Simulation summary

compound & case & functional & remark & molecular adsorption energy (negative if bound) [eV] \\
\hline
a-SiO$_{2}$ with an OH site density of 4.1 sites/nm² & MoF6 adsorbed on a full inhibitor layer of ethanol (bound by EtOH + OH* → C2H5O* + H2O; 3.4 per nm²), supercell area of 1.45 nm² & HSE06-D3(BJ)//r2SCAN+rVV10 & not checked against measurements; one patch of a glass that a learned potential made; the slab has a lower form & -0.41 \\
amorphous Si$_{3}$N$_{4}$ film surface with NH$_{2}$ and NH site densities of 4.3 and 4.3 nm⁻², respectively & MoCl5 adsorbed on a full inhibitor layer of acetic acid (bound by AcOH + NH2* → C2H3O2* + NH3; 4.3 per nm²), supercell area of 1.16 nm² & HSE06-D3(BJ)//r2SCAN+rVV10 & not checked against measurements; one patch of a glass that a learned potential made; the slab has a lower form & -0.87 \\
Ru(0001) (clean surface) & tetrakis(dimethylamido)hafnium adsorbed on a full inhibitor layer of methoxytrimethylsilane (bound by SiMe3(OMe) → SiC4H11O* + ½ H2; 2.5 per nm²), less one molecule per cell,, supercell area of 1.57 nm² & rev-vdW-DF2//r2SCAN+rVV10 & not checked against measurements & -0.93 \\
Mo(110) (clean surface) & MoCl5 adsorbed on a full inhibitor layer of 1-hexyne (bound by BuCCH → C6H9* + ½ H2; 5.9 per nm²), less one molecule per cell,, supercell area of 1.54 nm² & r2SCAN+rVV10 & not checked against measurements; it binds more strongly between the inhibitors; the adsorbed precursor is ionized, so this holds only at about one per cell & -1.40 \\
AlN(0001) with its topmost Al atoms 75% NH$_{2}$-capped and 25% NH$_{3}$-capped, following MoF$_{6}$ chemisorption via N-H* + MoF$_{6}$ → N-MoF$_{5}$* + HF & H2 adsorbed, supercell area of 1.00 nm² & HSE06-D3(BJ)//r2SCAN+rVV10 & not checked against measurements; the polar slab has an unscreened field; the precursor's own reaction is doubtful; the reference surface relaxed to a lower form & -0.11 \\
amorphous Al2O3 with 7.2 OH per nm² & MoCl5 adsorbed on a full inhibitor layer of phenol (bound by phenol + OH* → C6H5O* + H2O; 3.6 per nm²), 1.11 nm² cell & optB88-vdW//r2SCAN+rVV10 & not checked against measurements; one patch of a glass that a learned potential made; the slab has a lower form & -0.86 \\
a-WO$_{3}$ surface (4.1 OH nm⁻²) representing the native oxide of tungsten & acetic acid adsorbed, supercell area of 1.46 nm² & ωB97M-V//r2SCAN+rVV10 & not checked against measurements; one patch of a glass that a learned potential made & -1.08 \\
Cu(111) (clean surface) & HfCl4 adsorbed on a full inhibitor layer of butylamine (bound by BuNH2 → C4H10N* + ½ H2; 6.1 per nm²), less one molecule per cell,, supercell area of 1.48 nm² & rev-vdW-DF2//r2SCAN+rVV10 & not checked against measurements; the adsorbed precursor has a lower state, perhaps behind a barrier & -0.43 \\
bare (100) face of TiN & (cyclopentadienyl)indium adsorbed, supercell area of 1.16 nm² & rev-vdW-DF2//r2SCAN+rVV10 & not checked against measurements; its electronic state is in doubt & -0.66 \\
Co(0001) (clean surface) & tetrakis(dimethylamido)hafnium adsorbed on a full inhibitor layer of 3-hexyne (bound by hexyne → C6H9* + ½ H2; 3.4 per nm²), supercell area of 1.47 nm² & rev-vdW-DF2//r2SCAN+rVV10 & not checked against measurements & -0.65 \\
Si0.5Ge0.5(100)-(2×1), with one Cl on each dimer atom & SiH2Cl2 adsorbed, 1.22 nm² cell & HSE06-D3(BJ)//r2SCAN+rVV10 & not checked against measurements; one random arrangement of the alloy & -0.31 \\
Pt(111) (clean surface) & tetrakis(dimethylamido)molybdenum adsorbed, supercell area of 1.07 nm² & rev-vdW-DF2//r2SCAN+rVV10 & this method missed its lab check on desorption; its electronic state is in doubt & -3.52 \\
bare amorphous HfO2 & tetrakis(ethylmethylamido)hafnium adsorbed, 1.19 nm² cell & HSE06-D3(BJ)//r2SCAN+rVV10 & not checked against measurements; crowded by its periodic images; one patch of a glass that a learned potential made; the adsorbed molecule has a nearly broken bond & -3.93 \\
amorphous TiO2 with 4.1 OH per nm² & bis(ethylcyclopentadienyl)ruthenium adsorbed on a full inhibitor layer of acetylacetone (enol) (bound by Hacac + OH* → C5H7O2* + H2O; 2.0 per nm²), 1.46 nm² cell & HSE06-D3(BJ)//r2SCAN+rVV10 & not checked against measurements; includes a rearrangement of the surface; one patch of a glass that a learned potential made & -1.28 \\
a-InGaZnO$_{4}$ with an OH site density of 6.9 sites/nm² & tricarbonyl(trimethylenemethane)ruthenium adsorbed on a full inhibitor layer of (dimethylamino)trimethylsilane (bound by SiMe3(NMe2) + H* → SiC3H9* + C2H7N; 3.4 per nm²), less one molecule per cell,, supercell area of 1.16 nm² & rev-vdW-DF2//r2SCAN+rVV10 & not checked against measurements; one patch of a glass that a learned potential made; the slab has a lower form & -0.48 \\
W(110) (clean surface) & isopropoxodimethylaluminium adsorbed on a full inhibitor layer of butanethiol (bound by BuSH → C4H9* + S* + ½ H2; 2.7 per nm²), supercell area of 1.48 nm² & r2SCAN+rVV10 & not checked against measurements & -0.75 \\